monoclinic Zn2MnTeO6 in C2/c by r2SCAN+U → 5p orbital population per Te atom (occupied states) 1.2, band center ε_5p − E_VBM of occupied Te states -6.97 eV, 2p orbital population per O atom (occupied states) 5.2, band center ε_2p − E_VBM of occupied O states -4.10 eV
cubic TiWMn2 in Fm-3m by DFT (r2SCAN) → ratio of absorption cross-section to particle volume for a small sphere suspended in water at wavelengths of 400 to 700 nm 6.4 μm²/μm³, ratio of absorption cross-section to particle volume for a small sphere suspended in water at wavelengths of 700 to 1350 nm 1.8 μm²/μm³